Simulation summary

## NaBa3FeO6 (R-3c)
r2SCAN+U shifted to the HSE06 gap results
refractive index at 589 nm (E ⊥ c): 2.47
real part of the refractive index for E ∥ c at 589 nm: 2.48

## Pb2PaBr8 (C2/m)
r2SCAN+rVV10 shifted to the HSE06 gap results
refractive index n_b at 589 nm: 1.95
refractive index at 589 nm nearly normal to the bc plane: 2.03
589 nm refractive index for polarization 3° off the c-axis: 2.08

## KBS3 (P21/c)
r2SCAN shifted to the HSE06 gap results
refractive index at 589 nm for light polarized at 3° to a: 1.96
refractive index n_b at 589 nm: 2.01
refractive index approximately perpendicular to (001) at a wavelength of 589 nm: 2.27

## C7H9N2NaO6 (P-1)
r2SCAN+rVV10 shifted to the HSE06 gap results
refractive index at 589 nm for light polarized at 11° to a: 1.61
589 nm refractive index for polarization 36° off the c-axis: 2.02
index of refraction at 589 nm along a principal axis tilted 25° from b: 2.09